CdIrSc2 (space group P4/mmm, tetragonal) by r2SCAN → ρ 8.56 g/cm^3, energy above the convex hull of competing phases -2 meV atom⁻¹, cohesive energy per atom 4.79 eV atom⁻¹, DOS at the Fermi level 0.51 per eV per atom
TiCoNi2 (space group Amm2) by r2SCAN → calculated band gap 0.00 eV